DFT results

Co3P4 [Immm] by LDA → density of states within about 0.2 eV of the Fermi energy 0.691 states/eV per atom
tantalum monophosphide (TaP) [P-6m2] by mBEEF → density of states within about 0.2 eV of the Fermi energy 0.152 states/eV per atom, mean carrier speed at the Fermi energy 3.892 10⁵ m/s, energy relative to the I41md phase 5.93 meV/atom
AlIrMnNi [Pmmm] by PBEsol → density of states within about 0.2 eV of the Fermi energy 0.423 states/eV per atom, mean carrier speed at the Fermi energy 4.164 10⁵ m/s, spin polarization near the Fermi level 11.79 %, maximum spin magnetic moment on a single atom 3.424 μ_B
PSbTe [P4/nmm] by r2SCAN+D3(BJ) (remark: doubtful) → density of states within about 0.2 eV of the Fermi energy 0.533 states/eV per atom
CaMg3La2Pt4 [C222] by N12 → density of states within about 0.2 eV of the Fermi energy 0.526 states/eV per atom
La2OsRhSi4 [Amm2], -1% uniaxial strain along [100] by PBEsol → density of states within about 0.2 eV of the Fermi energy 0.448 states/eV per atom, strain energy per atom 1.096 meV/atom, uniaxial stress (tension positive) -1.790 GPa
titanium(III) oxybromide (TiOBr) [Pmmn] by rVV10 → density of states within about 0.2 eV of the Fermi energy 0.604 states/eV per atom
AlFe3Ti2 [P4/mmm], uniaxially strained by +1% along [001] by PBEsol → density of states within about 0.2 eV of the Fermi energy 0.969 states/eV per atom, strain energy per atom 1.002 meV/atom, uniaxial stress (tension positive) 3.018 GPa
strontium digallide (SrGa2) [P6/mmm] by PBEsol → density of states within about 0.2 eV of the Fermi energy 0.440 states/eV per atom, mean carrier speed at the Fermi energy 5.601 10⁵ m/s, GH 34.33 GPa, modulus of elasticity (Hill average) 82.89 GPa, c11 114.6 GPa, c12 29.58 GPa
CrRu2 [C2/m], biaxially strained by -1.2% in the (001) plane by BLYP → density of states within about 0.2 eV of the Fermi energy 1.040 states/eV per atom
Ti2SnSe6 [P-31m] by HLE17 → density of states within about 0.2 eV of the Fermi energy 0.235 states/eV per atom
MgCoIrSn [F-43m] by vdW-DF-cx → density of states within about 0.2 eV of the Fermi energy 0.531 states/eV per atom, mean carrier speed at the Fermi energy 3.413 10⁵ m/s, spin polarization near the Fermi level 28.84 %, maximum spin magnetic moment on a single atom 0.238 μ_B